Simulation summary

the study of a defect (r²SCAN+rVV10, against HSE06's band edges, with one trapped carrier's self-interaction removed) predicts that a Zn-on-Ga substitution in RbGaS2 [C2/c] has an E_peak of the acceptor emission of 1.70 eV and a ΔE_f of the defect at midgap under optimal growth conditions for its formation of -0.01 eV.

the study of a defect (r²SCAN, against HSE06's band edges) predicts that a P-on-S substitution in Li4Zn3S5 [I-4m2] has an E_peak of the acceptor emission of 2.06 eV and a ΔE_f of the defect at midgap under optimal growth conditions for its formation of 0.59 eV.

r²SCAN, against HSE06's band edges predicts that P on S's site in AgMgAsS3 [P213] has an E_peak of the acceptor emission of 1.09 eV and a classical energy barrier to non-radiative capture at the defect of 0.72 eV.

r²SCAN, against HSE06's band edges gives Ni on Cu's site in K4Cu2Te2S [C2/c] an E_peak of the acceptor emission of 1.77 eV and a classical energy barrier to non-radiative capture at the defect of 1.93 eV.

r²SCAN+rVV10, against HSE06's band edges predicts that a N-on-O substitution in ilmenite CdTiO3 [R-3] has an E_peak of the acceptor emission of 1.93 eV and a classical energy barrier to non-radiative capture at the defect of 0.94 eV.

the study of a defect (r²SCAN, against HSE06's band edges) predicts that a N-on-O substitution in La2W2O9 [P21/c] has an E_peak of the acceptor emission of 2.08 eV and a classical energy barrier to non-radiative capture at the defect of 0.92 eV.